First-principles data

monoclinic B3Al5N8 [Cm] was studied in PBE, where its hole effective mass (harmonic mean over directions) equals 0.885 m_e.
orthorhombic ScAgSe2 [P2_12_12_1] (at the lattice parameters of LuAgSe2) was studied in r2SCAN, where its hole effective mass (harmonic mean over directions) equals 0.591 m_e.
Within PBE, monoclinic Mg3CdZn4S8 [Pm] is found to have a hole effective mass (harmonic mean over directions) of 0.556 m_e.
Within r2SCAN, cubic Pb2ZrHfO6 [Fm-3m] (remark: doubtful) is found to have a hole effective mass (harmonic mean over directions) of 0.776 m_e.
Within PBEsol, Cs4TiSnCl12 [P4/mmm] (at 0.5 GPa) (remark: doubtful) is found to have a hole effective mass (harmonic mean over directions) of 2.191 m_e.
cubic Cs3Sb [Fm-3m] (at 1 GPa) was studied in PBEsol, where its hole effective mass (harmonic mean over directions) equals 0.583 m_e.
cubic lanthanum aluminium oxide (+1% [110] uniaxial strain) was studied in PBEsol (remark: doubtful), where its hole effective mass (harmonic mean over directions) equals 0.885 m_e.
Within GFN1-xTB (tight binding), zincblende copper monoiodide (-2.25% (111) biaxial strain) is found to have a hole effective mass (harmonic mean over directions) of 0.834 m_e, a strain energy per atom of 8.658 meV atom⁻¹ and an average in-plane normal stress (+ tensile, − compressive) of -2.091 GPa. When unstrained CuI (γ, F-43m) is measured, the hole mass is 1.4 m_e.
orthorhombic GeZrO4 [Cmmm] was studied in PBE+U, where its hole effective mass (harmonic mean over directions) equals 1.751 m_e.
Sb4S2TeSeI4 [Pm] (+1.2% shear strain between [010] and [100]) was studied in PBE+D4, where its hole effective mass (harmonic mean over directions) equals 1.758 m_e, its strain energy per atom equals 0.086 meV atom⁻¹ and its τ_shear equals 0.074 GPa.
Within PBE, NaBiS2 [R-3m] (remark: doubtful) is found to have a hole effective mass (harmonic mean over directions) of 0.869 m_e.
A 2D form of Bi2ScSbSe2Te4 was studied in PBE, where its hole effective mass (harmonic mean over directions) equals 0.531 m_e.
Within PBEsol, orthorhombic gold sesquioxide (Au2O3) [Fdd2] (ε = +2.4% along [001], all other strain components zero) is found to have a hole effective mass (harmonic mean over directions) of 2.134 m_e, a strain energy per atom of 1.468 meV atom⁻¹ and a σ (uniaxial, tension positive) of 1.930 GPa.
Within PBEsol, a 2D form of In4Ga2Se5S (both in-plane lattice constants changed by -1.5%) is found to have a hole effective mass (harmonic mean over directions) of 2.793 m_e, a strain energy per atom of 3.914 meV atom⁻¹ and an average in-plane stress (tensile positive) of -1.254 N/m.
cubic perovskite barium zirconium oxide (+1.5% (001) biaxial strain) was studied in AM05 (remark: doubtful), where its hole effective mass (harmonic mean over directions) equals 1.221 m_e.
monoclinic SnPtS4 [P2/m] (at the lattice parameters of TiPtS4) was studied in PBE+D3(BJ), where its hole effective mass (harmonic mean over directions) equals 0.545 m_e.
orthorhombic CuTaS3 [Pnma] (-1.2% (001) biaxial strain) was studied in PW91 (remark: doubtful: the gap is so narrow that the bands may be inverted), where its hole effective mass (harmonic mean over directions) equals 1.665 m_e.
Within LDA, Ga2SeS [P-6m2] is found to have a hole effective mass (harmonic mean over directions) of 0.270 m_e.
Within PBEsol, monoclinic Al3As2Sb [Cm] (remark: doubtful) is found to have a hole effective mass (harmonic mean over directions) of 0.384 m_e.
trigonal Sr2H3I [P-3m1] (+2% [1-100] uniaxial strain) was studied in r2SCAN, where its hole effective mass (harmonic mean over directions) equals 0.378 m_e.
Within PBEsol, orthorhombic SrMgHfTiO6 [Pmmm] (remark: doubtful) is found to have a hole effective mass (harmonic mean over directions) of 1.460 m_e.
cubic KLaHfTiO6 [F-43m] (under an applied pressure of 12 GPa) was studied in r2SCAN+rVV10 (remark: doubtful), where its hole effective mass (harmonic mean over directions) equals 1.257 m_e.
Within PBE, hexagonal TiSiC2 [P6_3mc] (-1% (0001) biaxial strain) is found to have a hole effective mass (harmonic mean over directions) of 0.504 m_e, a strain energy per atom of 2.645 meV atom⁻¹ and an average in-plane normal stress (+ tensile, − compressive) of -3.434 GPa.
Within LDA, wurtzite aluminium nitride (strained +1.2% in shear between [0001] and [11-20]) is found to have a hole effective mass (harmonic mean over directions) of 0.707 m_e, a strain energy per atom of 0.531 meV atom⁻¹ and a τ_shear of 1.381 GPa.
triclinic Ge2SSe [P1] was studied in PBEsol, where its hole effective mass (harmonic mean over directions) equals 1.092 m_e.
monoclinic Ge4HfSnO8 [P2/m] was studied in PBEsol, where its hole effective mass (harmonic mean over directions) equals 1.217 m_e.
tetragonal barium aluminum tantalate (Ba2AlTaO6) [P4/mmm] was studied in PBEsol (remark: doubtful), where its hole effective mass (harmonic mean over directions) equals 1.487 m_e.
monoclinic K2Na2H4SeS3 [Cm] was studied in LAK, where its hole effective mass (harmonic mean over directions) equals 0.988 m_e.
trigonal CdZn2S3 [P3m1] (-0.8% (0001) biaxial strain) was studied in PBEsol, where its hole effective mass (harmonic mean over directions) equals 0.469 m_e, its strain energy per atom equals 1.214 meV atom⁻¹ and its average in-plane normal stress (+ tensile, − compressive) equals -1.002 GPa.
Cu2CdSiSe4 [I-4] was studied in PBE+D3(BJ), where its hole effective mass (harmonic mean over directions) equals 0.158 m_e.
Within PBEsol, tetragonal SrAl2TiO6 [P4/mmm] is found to have a hole effective mass (harmonic mean over directions) of 0.616 m_e.
Within PBE+D4, Ga3Al2As5 [R3m] is found to have a hole effective mass (harmonic mean over directions) of 0.135 m_e.